Simulation summary

We ran AFQMC on cohesion (against r2SCAN+rVV10) on K2CN2 (C2/m) and found that its correction by AFQMC to the cohesive energy is -0.12 eV per atom.
We ran AFQMC on cohesion (with the RPA's size correction) on MgHgTe2 (R3m, rhombohedral) and found that its cohesive energy by AFQMC is 2.374 eV per atom and its share of the cohesive energy that comes from correlation is 45 %.